Q: What does r²SCAN give for HfSi2 on SiGe(001)?
A: The interface energy is 1.41 J/m².

Task: estimate the r²SCAN result for the ZrGe2–AlAs(110) interface.
Answer: interface energy 0.779 J/m²

Task: estimate the r²SCAN result for the La–AlGaAs2(001) interface.
Answer: interface energy -3.17 J/m²

Q: What does r²SCAN give for the Ag–In2AsP(110) interface?
A: The interface energy is 0.746 J/m².

Task: estimate the r²SCAN result for the Be–ZnTe(001) interface.
Answer: interface energy 1.54 J/m²

Task: estimate the r²SCAN result for the Hf2Si–Ge(001) interface.
Answer: interface energy 0.824 J/m²

Task: estimate the r²SCAN result for the Ti5Si3–SiGe(001) interface.
Answer: interface energy 1.22 J/m²

Q: What does r²SCAN give for the Ir–SiGe(110) interface?
A: The interface energy is -1.11 J/m².

Task: estimate the r²SCAN result for the α-FeSi2–Si(001) interface.
Answer: interface energy 1.25 J/m²

Q: What does r²SCAN give for the HfN–Ga2AsP(001) interface?
A: The interface energy is 1.15 J/m².

Q: What does r²SCAN give for YSi on InAlAs2(001)?
A: The interface energy is -0.105 J/m².

Q: What does r²SCAN give for Zn on BAs(110)?
A: The interface energy is 1.01 J/m².

Q: What does r²SCAN give for Ba on AlAs(110)?
A: The interface energy is -1.46 J/m².

Task: estimate the r²SCAN result for the Pd2Ge–SiGe(110) interface.
Answer: interface energy 0.947 J/m²

Q: What does r²SCAN give for the Os–CdSe(10-10) interface?
A: The interface energy is 2.09 J/m².

Q: What does r²SCAN give for the Y3Ge5–Si(111) interface?
A: The interface energy is -0.247 J/m².

Q: What does r²SCAN give for the Hf–AlGaAs2(001) interface?
A: The interface energy is -0.475 J/m².

Task: estimate the r²SCAN result for NiAs on CdZnTe2(110).
Answer: interface energy 0.853 J/m²

Task: estimate the r²SCAN result for Cr3Si on GaSb(001).
Answer: interface energy 2.04 J/m²

Task: estimate the r²SCAN result for the TiSi2–AlGaSb2(001) interface.
Answer: interface energy 1.22 J/m²

Q: What does r²SCAN give for the HfGe2–SiGe(110) interface?
A: The interface energy is 1.08 J/m².

Task: estimate the r²SCAN result for the Zn–Ga2AsP(110) interface.
Answer: interface energy 0.761 J/m²

Task: estimate the r²SCAN result for the LaSi–ZnTe(001) interface.
Answer: interface energy -0.893 J/m²

Q: What does r²SCAN give for LuSi on Si(111)?
A: The interface energy is 0.972 J/m².